Calculated properties

According to r2SCAN ΔSCF on r2SCAN+rVV10 geometries, a Br atom (bonded to 2 In of the surface) of reacted HBr (split into Br (on In) and H (on O)) on clean bixbyite In$_{2}$O$_{3}$(111) surface (coverage 0.56 per nm²) (remark: its lab check passed, but had no case like this; other products may be lower) has an E$_{B}$(Br 3d5/2) (adsorbate-free surface E$_{vac}$ = 0, calibrated to one experimental line) of 74.03 eV.
According to HSE06, the Si-site vacancy in the interface region of Al$_{2}$O$_{3}$ on a 4H-SiC(0001) substrate (5.9 Å into the 4H-SiC from interface 1, the Si face, (0001), of 4H-SiC against Al2O3, at a site bonded to 4 C, Fermi level at the VBM of 4H-SiC, against Si) (remark: one site in one model; the defect moves or rebonds away from this site; not checked against measurements) has an E^f (q = +2) of 4.03 eV, an E^f (q = +1) of 5.39 eV and an E^f (q = 0) of 7.44 eV.
At the r2SCAN level, a nitrogen–tin defect pair (N$_{\mathrm{C}}$–Sn$_{\mathrm{C}}$) in carbon in Fd$\bar{3}$m (charge -1, Cs symmetry, local vibrational mode: the only one, an asymmetric C-N-C stretch) shows a harmonic wavenumber shift Δν for ¹⁵N-for-¹⁴N substitution at the defect's nitrogen atom of -29.3 cm⁻¹.
According to r2SCAN+rVV10//rev-vdW-DF2, the reaction SiH4* → SiH3* + H* on Rh(211) precovered with 5.6 Cl per nm² (1.07 nm² cell) (remark: the same calculation in rev-vdW-DF2 missed its lab check on clean surfaces' barriers; an adsorbed state may be short-lived; only a state on top of the layer, and a chemisorbed one may have been missed; it may split as it lands; no saddle, as the path falls straight to the products; the slab's lower magnetic state isn't used; the top lies below the separated reactants or products) has an E$_{max}$(proposed path) − E(adsorbed reactant) of -0.16 eV.
According to harmonic transition-state theory on RPBE//rev-vdW-DF2, the splitting of surface-bound SiFI2 into surface-bound SiI2 and one fluorine adatom on the molybdenum/silicon-terminated (110) face of tetragonal MoSi2 has a log10 of the rate constant of the forward reaction in s⁻¹ at 200 °C of -1.3, a log10 of the rate constant of the forward reaction in s⁻¹ at 300 °C of 1.2, a log10 of the rate constant of the forward reaction in s⁻¹ at 400 °C of 2.9 and a log10 of the reverse reaction rate per site in s⁻¹ at unit coverages and 300 °C of 7.6.
At the LDA on r2SCAN+rVV10 geometries level, an isolated slab of 6 cation layers cleaved from bulk rutile SnO$_{2}$ (P42/mnm) along the (110) plane (2×1 cell, bare, doped with 2 Al for Sn and 1 O vacancy per 43 Å² cell, dopants in the second cation layer) (remark: not checked against measurements) shows a solution energy (taking up corundum and giving off rutile SnO2) of 1.230 eV per Al and a doping-induced change in the vacuum level difference (dopant-side surface minus opposite surface) of 0.06 eV.
At the r2SCAN on r2SCAN+rVV10 geometries level, a C atom (in C5H15N2O3Sn; bonded to 3 H and N; one of 4 alike) of the adsorbed product of the step O-SnMe(NMe2)2* + O3 → O-Sn(NMe2)2(OOOMe)* (earlier: SnMe(NMe2)3 binds at O-H and loses NMe2 as HNMe2) on (101)-oriented α-cristobalite SiO$_{2}$ with a single-silanol surface concentration of 4.9 × 10¹⁴ cm⁻² (coverage 0.61 per nm²) (remark: the product may have lower forms) shows a Q$_{Bader}$ of C (ground state) of 0.35 e, a Q$_{Bader}$ of C (final state, incl. core-hole charge) of -0.78 e, a Bader electrons gained by the adsorbate upon core-hole creation (overestimates the charge transfer) of 0.10 and a CLS_max − CLS_min for C 1s over like atoms (initial state) of 0.47 eV.
At the RPBE on r2SCAN geometries level, lanthanum diffusing by the vacancy mechanism in molybdenum hemicarbide in Pbcn (on Mo's site, paired with a vacancy of Mo, axes a < c < b, rich limits set by the pure elements or spontaneous vacancies, ignoring other compounds) (remark: the same calculation in r2SCAN missed its lab check; diffusion in real samples may be far faster) shows an activation energy for diffusion including vacancy formation in the molybdenum-rich limit of 4.30 eV and an activation energy for diffusion including vacancy formation in the carbon-rich limit of 4.02 eV.